| compound | symmetry | method | remark | enthalpy of mixing ΔH_mix from the Fm3̄m end members MgSe and MgTe [meV/atom] |
|---|---|---|---|---|
| Mg2TeSe | P4/mmm | LDA | doubtful: it includes the strain energy of another functional's geometry | 54.37 |